Computed values

At the r²SCAN+rVV10 level, Cs2TaI6 in Fm-3m, No. 225 shows a shortest Ta–I bond length of 2.80 Å and a shortest Cs–I bond length of 4.06 Å. At the r²SCAN level, ZrZn7 in P4/mmm, No. 123 shows a shortest Zn–Zn distance of 2.64 Å and a shortest Zr–Zn bond length of 2.79 Å. At the r²SCAN level, Sc3RuCu2 in P4/mmm, No. 123 shows a shortest Sc–Ru bond length of 2.75 Å and a shortest Sc–Cu bond length of 2.80 Å. At the r²SCAN level, Mg14InAl in P4/mmm shows a shortest Mg–Al bond length of 3.09 Å, a shortest Mg–Mg distance of 3.11 Å and a shortest Mg–In bond length of 3.13 Å. According to r²SCAN+U+rVV10, Tl2LaMnBr8 in P-1, No. 2 has a shortest Mn–Br bond length of 2.44 Å, a shortest La–Br bond length of 2.90 Å and a shortest Tl–Br bond length of 3.12 Å. At the r²SCAN+rVV10 level, CH8N3O3P in P21 shows a shortest H–N bond length of 1.01 Å, a shortest H–O bond length of 1.02 Å, a shortest C–N bond length of 1.33 Å, a shortest H–P bond length of 1.40 Å and a shortest P–O bond length of 1.50 Å. According to r²SCAN+rVV10, C4H4ClCuN2S in P-1, No. 2 has a shortest N–H bond length of 1.04 Å, a shortest C–H bond length of 1.08 Å, a shortest C–N bond length of 1.34 Å, a shortest C–S bond length of 1.70 Å, a shortest Cu–N bond length of 1.97 Å and a shortest H–Cl bond length of 2.05 Å. According to r²SCAN, Ti4AuIn in Cmmm has a shortest Au–In bond length of 2.83 Å and a shortest Ti–Ti distance of 2.83 Å. At the r²SCAN level, La5Ag4In in P4/mmm shows a shortest La–Ag bond length of 3.29 Å and a shortest La–In bond length of 3.41 Å. At the r²SCAN level, LaCoPdAs2 in P4/nmm, No. 129 shows a shortest Co–As bond length of 2.34 Å, a shortest Pd–As bond length of 2.61 Å and a shortest La–As bond length of 3.18 Å. According to r²SCAN, Ba4AgAu3 in Pm, No. 6 has a shortest Ag–Au bond length of 3.00 Å, a shortest Au–Au distance of 3.15 Å and a shortest Ba–Au bond length of 3.39 Å. According to r²SCAN, ordered SrMg1.5Zn0.5Ge2 in P-4m2, No. 115 has a shortest Mg–Ge bond length of 2.61 Å, a shortest Zn–Ge bond length of 2.69 Å and a shortest Sr–Ge bond length of 3.42 Å. At the r²SCAN+rVV10 level, C10H14O3Se in P-1, No. 2 shows a shortest C–H bond length of 1.09 Å, a shortest C–O bond length of 1.22 Å and a shortest C–Se bond length of 2.01 Å. According to r²SCAN+U, UNpO4 in R-3m, No. 166 has a shortest Np–O bond length of 2.35 Å and a shortest U–O bond length of 2.36 Å. At the r²SCAN level, La5Zn2Al in I4/mcm shows a shortest La–Zn bond length of 3.15 Å and a shortest La–Al bond length of 3.21 Å. At the r²SCAN level, Ta6FeSn2 in P-62m shows a shortest Ta–Fe bond length of 2.47 Å and a shortest Ta–Sn bond length of 2.86 Å. At the r²SCAN+rVV10 level, CaLa6Te8 in Fm-3m, No. 225 shows a shortest Ca–Te bond length of 3.21 Å and a shortest La–Te bond length of 3.22 Å. According to r²SCAN, Sc4CoAu in C2/c, No. 15 has a shortest Sc–Co bond length of 2.47 Å and a shortest Sc–Au bond length of 2.79 Å. At the r²SCAN level, Sr5NbN5 in Pbcm, No. 57 shows a shortest Nb–N bond length of 1.94 Å and a shortest Sr–N bond length of 2.51 Å. At the r²SCAN level, MgTaN2 in P4/mmm, No. 123 shows a shortest Mg–N bond length of 2.13 Å and a shortest Ta–N bond length of 2.13 Å. At the r²SCAN level, Ba2Ga5Ge3 in P-4m2, No. 115 shows a shortest Ga–Ge bond length of 2.61 Å, a shortest Ge–Ge distance of 2.66 Å, a shortest Ga–Ga distance of 2.69 Å and a shortest Ba–Ga bond length of 3.46 Å. According to r²SCAN+rVV10, Na2Pb3NpSe6 in C2/m, No. 12 has a shortest Np–Se bond length of 2.82 Å, a shortest Na–Se bond length of 2.98 Å and a shortest Pb–Se bond length of 2.98 Å. At the r²SCAN level, Ba2Zn2Ge in C2/m, No. 12 shows a shortest Zn–Ge bond length of 2.56 Å and a shortest Ba–Zn bond length of 3.43 Å. At the r²SCAN level, Mg5WIr6 in Immm, No. 71 shows a shortest W–Ir bond length of 2.61 Å and a shortest Mg–Ir bond length of 2.65 Å. According to r²SCAN, CuZnF4 in C2/c, No. 15 has a shortest Cu–F bond length of 1.90 Å and a shortest Zn–F bond length of 1.95 Å. According to r²SCAN, Sc3Au2Zn in P-3m1, No. 164 has a shortest Sc–Au bond length of 2.77 Å and a shortest Sc–Zn bond length of 2.89 Å. At the r²SCAN level, NiMnTe3 in R-3 shows a shortest Ni–Te bond length of 2.62 Å and a shortest Mn–Te bond length of 2.74 Å. At the r²SCAN+rVV10 level, K3GdI6 in C2 shows a shortest Gd–I bond length of 3.07 Å and a shortest K–I bond length of 3.44 Å. According to r²SCAN, LaRh6As4 in P-6m2, No. 187 has a shortest Rh–As bond length of 2.45 Å and a shortest La–As bond length of 3.09 Å. At the r²SCAN level, BaCu6As4 in I4/mmm, No. 139 shows a shortest Cu–As bond length of 2.41 Å and a shortest Ba–As bond length of 3.42 Å. At the r²SCAN+rVV10 level, SbNS in P2_1/c, No. 14 shows a shortest N–N distance of 1.09 Å and a shortest Sb–S bond length of 2.43 Å. According to r²SCAN, In10SnS14 in Pm, No. 6 has a shortest In–S bond length of 2.48 Å and a shortest Sn–S bond length of 2.71 Å.